DFT results

elementary step O3* → O2* + O* on O-covered Ru(10-15) with 8.9 preadsorbed O atoms per nm², simulation cell of 1.35 nm² in the surface plane by harmonic transition-state theory on RPBE//rev-vdW-DF2 (remark: an adsorbed state may be short-lived; it may split as it lands; the layer rearranges into a higher form than its reference, and a lower one may exist; the search may have missed a lower arrangement of the layer; the barrier may be far too high, as the top wasn't joined to the reactant; no saddle, as the path falls straight to the products) => log10 k_fwd (s⁻¹) at 200 °C 8.5, log10 k_fwd (s⁻¹) at 300 °C 9.3, log10 k_fwd (s⁻¹) at 400 °C 9.9